When Ti2GaN (space group R-3m, no. 166) is calculated with r²SCAN, the formation enthalpy is -1.27 eV atom⁻¹.
When Ta2N3Cl (space group C2/m) is calculated with r²SCAN, the formation enthalpy is -1.25 eV atom⁻¹.
We ran r²SCAN on Ta4NiP (space group I422, no. 97) and found that its formation enthalpy is -0.62 eV atom⁻¹.
When Ge2Si2O7 (space group C2/c, no. 15) is calculated with r²SCAN, the formation enthalpy is -2.32 eV atom⁻¹.